Formula  Space group  System  Theory  Result
ZnRb$_{2}$GeO$_{4}$  No. 36  -  HSE06  calculated lowest direct bandgap 4.58 eV
VTiB$_{2}$P  No. 156  -  phonons alone in r2SCAN, at 300 K  r2SCAN electron mean free path at 300 K 18.2 nm
NaLi2Sm2Tl4  I4/mmm  -  r²SCAN  volume 24.8 Å³ per atom
Ga$_{3}$ScO$_{3}$N$_{2}$  No. 194  temperature: 300  PET-MAD, anharmonic (SCPH), static frequency at 300 K, on a structure that the potential relaxed and DFT didn't  static frequency of the lowest Γ-point optical phonon at 300 K from SCPH with a machine-learned potential 53 cm⁻¹